DFT results

Formula & Space group & Case & Method & Remark & Maximum zone-center phonon frequency (no LO-TO splitting) [1/cm] \\
\hline
BrIPb & R-3m, rhombohedral & (0001) biaxial strain, ε = +1% & PET-OMAD-S+D3(BJ) (machine-learned potential) & without LO-TO splitting & 132 \\
AlO$_3$Y perovskite & - & under uniaxial strain of +2.4% in the [100] direction, other dimensions fixed & DFT-PBEsol & without LO-TO splitting & 688 \\
BaCdTe2 & I-4m2 & - & DFT (r2SCAN) & without LO-TO splitting & 141 \\
EuFLiS & P4/nmm, tetragonal & - & HSE12s & without LO-TO splitting & 470 \\
MgSiSr & Pnma, orthorhombic & - & DFT-PBEsol & without LO-TO splitting & 274 \\
C$_4$Nb$_3$Zr & Pmmm, orthorhombic & - & PET-OMat-S (machine-learned potential) & without LO-TO splitting & 625 \\
B$_2$GaInN$_4$ & Amm2, orthorhombic & - & DFT-PBEsol & without LO-TO splitting & 928 \\
Ga2TeSe & P-6m2 & +2.4% uniaxial strain along [11-20] & HSE06+D3 & without LO-TO splitting & 297 \\
AuGaTe$_2$ & P1, triclinic & (001) biaxial strain, ε = +0.5% & PET-OMat-S+D3(BJ) (machine-learned potential) & without LO-TO splitting & 235 \\
SnTi$_2$ & P6$_3$/mmc, hexagonal & (0001) biaxial strain, ε = -1.5% & PET-OMat-S (machine-learned potential) & without LO-TO splitting & 268 \\
C$_2$SV$_4$Zn & P-6m2, hexagonal & - & DFT-PBEsol & without LO-TO splitting & 708 \\
Cd$_2$Cs$_4$SiSn & Amm2, orthorhombic & - & PET-OMat-S (machine-learned potential) & without LO-TO splitting & 265 \\